ωB97M-V//PBE0-D3(BJ) gives gaseous Ru(CO)4(SMe2) a spin multiplicity of the lowest-energy spin state of 1.

transition-state theory on HSE06-D3(BJ)//r²SCAN+rVV10 gives the reaction HCOOH → CH2O2(CH3)* (in which the surface's Si-C bond parts, with what it took from the surface in brackets) on methylated amorphous SiO2 with 2.8 Si-CH3/nm² and 1.4 OH/nm² (model of SiOCH) (in-plane cell area 1.45 nm², pressure of the gas 10 Pa) (remark: r2SCAN+rVV10 missed its lab check on sticking probabilities; one patch of a glass that a learned potential made; the slab may have a lower form; with estimated vibrations) a log10(r_net / s⁻¹) per site at 150 °C, competing reactions neglected of -30.8, a log10(r_net / s⁻¹) per site at 250 °C, competing reactions neglected of -25.1, a log10(r_net / s⁻¹) per site at 350 °C, competing reactions neglected of -21.2 and a log10(r_net / s⁻¹) per site at 450 °C, competing reactions neglected of -18.4.

ωB97M-V//ωB97X-D3(BJ) gives the splitting of RhCl(g) into atomic rhodium and atomic chlorine (remark: not checked against measurements; a ground state's spin is unsure; an atom's spin-orbit lowering may be too small) a bond strength (BDE, 0 K) of 3.73 eV.

rev-vdW-DF2 gives the reaction Rh(C2H4)2(Cp)* → Rh(cyclo[CCHCHCHCH])(C2H4)2* + H* on Rh(111) precovered with 10.2 O per nm² (simulation cell of 1.57 nm² in the surface plane) a transition-state C–H bond length for the bond being broken of 1.71 Å, a modulus of the imaginary harmonic frequency of the transition structure on a rigid slab of 799 cm⁻¹, a Bader charge on the adsorbate in the transition state (net) of 0.46 e and a zero-point vibrational energy correction to the forward reaction barrier of -0.21 eV.

DFT-HSE06 gives L21 Ni2VGa (DFT-r2SCAN optimised crystal structure) (remark: the lattice has imaginary phonons at 295 K in one or more functionals) an average carrier speed at the Fermi level of 4.67 ×10⁵ m/s.

PBEsol on HSE06 geometries gives a substitutional N impurity at the O site (N_{O}) in rutile tin dioxide in P42/mnm (charge 0, spin 1/2, about C2v symmetry, nucleus: N with 3 Sn at 2.10 to 2.11 Å, part of the defect and with the most spin) an isotropic hyperfine parameter A_iso of ¹⁴N of 23.6 MHz, a dipolar hyperfine coupling T of ¹⁴N (A∥ = A_iso + 2T) of 37.8 MHz, a CQ(¹⁴N) of 3.66 MHz and an atomic spin population (Voronoi partitioning) of 0.859 electrons.

DFT-PBEsol gives an α-In2Se3-type Ga2Se3 monolayer (at +1% biaxial strain, in a form with sixfold metals and the middle anion centred (AbCaB), on the polar form's lattice) (remark: not checked against measurements) a total energy minus that of the polar structure of 398.51 meV per 5-atom cell.

PBEsol on r²SCAN geometries gives one Ru atom incorporated in the a-SiC:H network with 42% H (cell average, taking the minimum-energy configuration from each cell) (remark: not checked against measurements; the glass is a bond-switching model) an ε(0/−) − Ev of 2.01 eV.